First-principles data

[r²SCAN, for the best-conducting or the mean polarisation] Ta3WSe2S6 (Imm2): energy of the lowest plasmon for the best-conducting or the mean polarisation = 1.03 eV
[r²SCAN, for the best-conducting or the mean polarisation] Cu2InY2 (P4/mbm, tetragonal) (remark: above a zero of ε1 at 2.13 eV that is too damped to count): energy of the lowest plasmon for the best-conducting or the mean polarisation = 13.09 eV